Formula & Space group & Case & Method & Result \\
\hline
monoclinic Ag₄CrFe₃O₈ & #12 & - & PBE+U & a-axis lattice constant 12.84 Å; b 6.028 Å; unit-cell parameter c 5.318 Å; lattice angle β of the conventional cell 110.8 degrees \\
Ag2CdTl & Pmm2 & -2% uniaxial strain along [100] & PBE & a-axis lattice constant 3.215 Å; b 4.866 Å; unit-cell parameter c 5.427 Å; calculated density 10.41 g/cm^3; average distance from each atom to its closest neighbor 3.005 Å; smallest first-neighbour distance of cadmium 2.980 Å \\
Re12Co12Al5 & I-43m & - & PBE & a-axis lattice constant 9.214 Å \\
trigonal ordered In₀.₂₅Ga₀.₇₅Sb & #156 & - & PBEsol & a-axis lattice constant 4.382 Å; unit-cell parameter c 14.45 Å; calculated density 5.604 g/cm^3; average distance from each atom to its closest neighbor 2.672 Å; smallest first-neighbour distance of gallium 2.650 Å; longest Ga bond length in the first coordination shell 2.671 Å \\
orthorhombic ordered PbS₀.₂₅Se₀.₇₅ & #74 & - & PBEsol & a-axis lattice constant 6.006 Å; b 6.006 Å; unit-cell parameter c 24.35 Å; calculated density 8.302 g/cm^3; average distance from each atom to its closest neighbor 2.985 Å \\
orthorhombic ordered Ba₀.₅Sr₀.₅ZrO₃ & #38 & ε_biax = +1.5% in the (001) plane & PBEsol & a-axis lattice constant 8.442 Å; b 5.972 Å; unit-cell parameter c 5.832 Å; calculated density 5.686 g/cm^3; average distance from each atom to its closest neighbor 2.227 Å; smallest first-neighbour distance of zirconium 2.071 Å \\
trigonal Cs₃Cr₅O₉ & #157 & - & PBE+U & a-axis lattice constant 9.145 Å; unit-cell parameter c 6.238 Å \\
monoclinic Ga₃Al₃NP₅ & #8 & +2% uniaxial strain parallel to [010] & PBE & a-axis lattice constant 13.96 Å; b 3.863 Å; unit-cell parameter c 8.957 Å; calculated density 3.286 g/cm^3; average distance from each atom to its closest neighbor 2.239 Å; smallest first-neighbour distance of gallium 2.032 Å \\